First-principles data

clean rutile SnO2 (110) surface, ordered monolayer of the sulfonic acid C12H26O3S (R-SO3H → RSO3* + H*, R = dodecyl, H* on a surface anion) by rev-vdW-DF2 (remark: not checked against measurements; sensitive to the slab's thickness; a small difference, which magnifies errors) -> reaction energy ΔE_r per molecule inserted into the monolayer (from 2.33 to 3.11 molecules/nm², negative if downhill) -2.8 eV
half-monolayer (2×1) phase of O in triply coordinated sites on Mo(110), N atom (in C9H24N3Zr; bonded to 2 C and Zr, and to 2 Mo of the surface) of reacted Zr(NEtMe)4 (split into C9H24N3Zr (on Mo and O) and C3H8N (on Mo)), adsorbed at a surface density of 0.55 × 10¹⁴ per cm² by r²SCAN on r²SCAN+rVV10 geometries (remark: other products may be lower) -> Bader atomic charge q(N) in the electronic ground state -1.26 e, QTAIM charge of N in the presence of the core hole, including the hole's charge -1.20 e, extra electrons in the adsorbate's Bader volumes with the core hole relative to the ground state (overestimate of charge transfer) 0.55
amorphous In-Zn oxide (In:Zn = 2:1), In atom (with a share of the trapped electrons; neighbours O at 2.14, 2.16 and 2.16 Å; H at 2.01 Å; nearest metal Zn at 2.76 Å; 1.71 Å from the defect) at an O vacancy holding one H (charge -1; as H on metal; the missing O was bonded to 4 In; nearest metals In at 1.7 Å, In at 2.4 Å, In at 2.5 Å, In at 2.5 Å and Zn at 2.8 Å) by DFT-r2SCAN (remark: such values missed their lab check, which had only other elements; a learned potential made the glass; it may ionize in a larger cell; metals trap two of the electrons, and in HSE06 such forms are almost never as stable as charge +1; includes a lasting rearrangement of the glass; the sign means little, as η is near 1) -> quadrupole coupling constant C_Q of ¹¹⁵In -189 MHz, asymmetry parameter η of the electric field gradient tensor 0.98
amorphous SiO2 (OH/Si = 1/6, modeled as Si36O75H6), one Cl2 molecule by PBE0-D3(BJ) on r²SCAN+rVV10 geometries (remark: not checked against measurements; the glass is a bond-switching model; in some cells a lower path may be missing, or counted from a lower form of the glass) -> activation energy for permeation, from the gas phase to the top of the easiest path through the glass (median of 5 cells) 1.36 eV, 5-cell median of the bottleneck energy on the easiest diffusion path through the glass, relative to the most stable site 1.94 eV
Pd(111) whose terrace holds 1.0 Br atoms per nm², etch step *Pd + *Br → PdBr(g) (the Pd is an adatom, and takes Br from the terrace), A = 1.05 nm² per surface cell by r²SCAN+rVV10 (remark: not checked against measurements; r2SCAN+rVV10's magnetism here may be an artefact; the open-shell product is less sure) -> overall reaction energy to the desorbed products 3.61 eV, ΔE_des of the gaseous product 3.60 eV
tetragonal P42/nmc Hf0.5Zr0.5O2 with Sr and Nb substituting 6.25% and 12.5% of the cations, respectively, unstressed, disorder represented by a single Hf13Zr13Nb4Sr2O64 quasirandom cell by r²SCAN+rVV10 (remark: not checked against measurements; the tetragonal cell is distorted, and is tetragonal only on average) -> minimum pseudocubic lattice parameter 5.083 angstrom, middle pseudocubic lattice parameter 5.105 angstrom, longest pseudocubic lattice parameter 5.304 angstrom
interstitial Ni impurity in hydrogenated silicon carbonitride dielectric (amorphous SiCN:H, [H] = 39 at.%), q = 0, mean over supercells by DD-PBE0 on r²SCAN geometries (remark: not checked against measurements; the glass is a bond-switching model) -> migration barrier over 10 Å from the lowest-energy site 1.81 eV
gaseous Cu(acac)(NCMe), name: (acetonitrile)(acetylacetonato)copper by B2GP-PLYP-D3(BJ)//ωB97X-D3(BJ) (remark: not checked against measurements; the ion may have a lower form) -> adiabatic electron affinity EA_ad (anion undergoes rearrangement) -0.07 eV
reaction Al(C2H5)2(Cp)* → Al(C2H5)(Cp)* + C2H5* on Al/Cu-terminated η2-CuAl(001) (axes b < c < a) by harmonic transition-state theory on r²SCAN+rVV10//rev-vdW-DF2 (remark: the same calculation in rev-vdW-DF2 missed its lab check on barriers) -> 300 °C reverse rate constant per site at unit coverages, log10(k/s⁻¹) 10.5, log10 of the reaction probability per incident gas molecule at 300 °C 0.0
an adlayer of MeCp on Ir(100), 1.19 nm² cell by r²SCAN+rVV10//rev-vdW-DF2 (remark: not checked against measurements; a forced packing, past saturation) -> ΔE_f per adsorbate at 4.2 nm^-2 vs. CH4(g) and H2(g), mean 5.46 eV
Ru(0001), with a quarter layer of O in hcp hollows (2×2), band of the in-plane vibration of H bonded to three Ru (the lower in wavenumber of 2 such; 2 modes per cell) at the reacting site after the step H2 → H* + H* (H2 dissociates at a bond to H), 1.0 nm² cell by r²SCAN+rVV10 (remark: not checked against measurements; the product may have lower forms) -> IR intensity per cell with the field normal to the surface 0.8 km/mol
amorphous In-Zn oxide (In:Zn = 1:5), Zn atom (bonded to 4 O and 1 H; to 4 O without the defect; 2.22 Å from the defect) at interstitial H (charge -1; as H on metal; nearest metals Zn at 1.7 Å, Zn at 1.8 Å, Zn at 2.2 Å, Zn at 2.7 Å and Zn at 2.7 Å) by DFT-r2SCAN (remark: such values missed their lab check; a learned potential made the glass; usually not the lowest form at this charge; the sign means little, as η is near 1) -> nuclear quadrupole coupling constant C_Q of ⁶⁷Zn 14.5 MHz, asymmetry parameter η of the electric field gradient tensor 0.95
O interstitial in an amorphous In-Zn mixed oxide (In:Zn = 5:1 by moles of metal), site hosting a peroxo group at defect charge 0, one O having In neighbors at 2.26 and 2.33 Å, its partner Zn at 2.06 Å and In at 2.29 and 2.36 Å by HISS (remark: a learned potential made the glass; not checked against measurements, and a related check on crystals missed; a single hole may be bound too weakly; one site in one model; includes a lasting rearrangement of the glass; a lower form of another sort isn't counted) -> correlation energy U -1.09 eV
ordered Hf0.5Zr0.5O2 [Pc], Va_O–La_Hf center, ordered alloy, lowest-energy configuration for each charge state by DFT-HSE06 (remark: not checked against measurements) -> ΔE_form at ε_vol = -1.5% (hydrostatic), q = +1, E_F at VBM 176 meV, ΔE_form at ε_vol = +1.5% (hydrostatic), q = +1, E_F at VBM -186 meV, formation enthalpy change of the defect in charge state +1 with -2% equibiaxial strain in the (001) plane, Fermi energy at the valence-band edge 222 meV, formation enthalpy change of the defect in charge state +1 with +2% equibiaxial strain in the (001) plane, Fermi energy at the valence-band edge -284 meV, formation energy change ΔE_form at the VBM for defect charge +1 (uniaxial stress ∥ [100], -1% strain) 79 meV, formation energy change ΔE_form at the VBM for defect charge +1 (uniaxial stress ∥ [100], +1% strain) -82 meV
cyclo[C(CH2CH3)(SiCl)CHCHCHCH]* → cyclo[C(CH2CH3)(Si)CHCHCHCH]* + Cl* on Co/Si-terminated CoSi2(110) by r²SCAN+rVV10//rev-vdW-DF2 (remark: the same calculation in rev-vdW-DF2 missed its lab check) -> E_a from the adsorbed reactant 0.56 eV
exit-channel complex of the protolysis WH(O)F3(g) + H2(g) → WH2(O)F2(g) + HF(g), S = 0 by PW6B95-D3(BJ)//ωB97X-D3(BJ) (remark: not checked against measurements) -> enthalpy change from the free reactants at 298 K 83.1 kJ mol⁻¹
reaction Zr(CH3O)(MeCp)(CH3)* → Zr(MeCp)(CH3)* + CH3O* on Al-terminated D023-ZrAl3(110) by optB88-vdW//rev-vdW-DF2 (remark: this method puts whole depositions too far uphill) -> reaction energy with each species adsorbed separately -0.23 eV
the aqueous cleavage of the Si-O bond of Si(OSiH3)(OH)2-OSiH3 (a cluster model of SiO2) by water, 6 further explicit waters, in pure water, associative path by LC-ωPBE-D3(BJ)/SMD//B3LYP-D4 (remark: this method missed its lab check; in ωB97M-V/SMD it lies below a neighboring minimum, so is no barrier from that side) -> activation free energy ΔG‡ from the isolated reactants to TS1 at 25 °C (H transfer with formation of the Si-O bond) 70.2 kJ mol⁻¹, Gibbs free energy of TS3 (Si-O bond cleavage) relative to the separated reactants at 25 °C 68.6 kJ mol⁻¹
bare buckled-dimer Si(100), p(2×2) cell, following sulfur adsorption to 3.4 × 10¹⁴ cm⁻², A = 1.18 nm² per surface cell by HSE06//r²SCAN+rVV10 (remark: a rebuilt layer, which a real surface needn't reach; r2SCAN+rVV10 missed its lab check on level shifts) -> ΔE_vac vs. the unmodified surface (referenced to the potential deep in the slab) 0.56 eV
Au(111) slab, initially bare, with F surface coverage of 20.6 atoms per square nanometre, removal of one surface atom as AuF(g), A = 0.87 nm² per surface cell by rev-vdW-DF2//r²SCAN+rVV10 (remark: not checked against measurements; a rebuilt layer, which a real surface needn't reach; an upper bound) -> energy cost of removal at the easiest site found, with any ligands abstracted from the surface 2.88 eV
amorphous InGaZnO4 with 6.9 OH per nm², band of the symmetric Si-Cl stretch of Cl bonded to Si (the 2nd highest in wavenumber of 3 such; one mode per cell) at the reacting site after the step O-H* + Si2Cl6 → O-Si(SiCl3)Cl2* + HCl (SiCl3 = trichlorosilyl), 1.2 nm² cell by r²SCAN+rVV10 (remark: such values missed their lab check in r2SCAN+rVV10; one small patch, and a learned potential made the glass; the product may have lower forms) -> harmonic wavenumber 453 cm^-1, vibrational wavenumber in the harmonic approximation with hydrogen exchanged for deuterium 453 cm^-1
h-boron nitride, Va_B–Si_B center, at the measured lattice, charge 0, atom: Si with 3 N at 1.78 to 1.85 Å and 1 B at 2.00 Å, part of the defect by HSE06 ΔSCF on r²SCAN geometries (remark: such values missed their lab check; the frozen core may make Si's shifts 10 to 20% too large) -> Si 2p BE shift referenced to the silicon-on-boron defect with charge +1 -1.86 eV
amorphous oxide with a metal composition of In:Ga:Zn = 3:1:1, O atom (bonded to 2 In and 1 Ga; 3.52 Å from the defect) at interstitial H (charge +1; as a hydroxyl; nearest metals Zn at 2.2 Å, In at 2.4 Å, In at 2.6 Å, Ga at 2.6 Å and In at 2.9 Å) by LAK on r²SCAN geometries (remark: such values missed their lab check; a learned potential made the glass) -> ¹⁷O NMR quadrupolar coupling parameter C_Q 3.19 MHz
Al3Sc (scandium trialuminide) [Pm-3m], Ga_Al at the (111) CTB, mirror twin, relative to the corresponding bulk site by r²SCAN (VASP) (remark: not checked against measurements) -> site energy at 0.0 Å from the fault center with 8 Al and 4 Sc neighbors -0.039 eV, site energy at 2.3 Å from the fault center with 8 Al and 4 Sc neighbors 0.023 eV, site energy at 4.7 Å from the fault center with 8 Al and 4 Sc neighbors 0.000 eV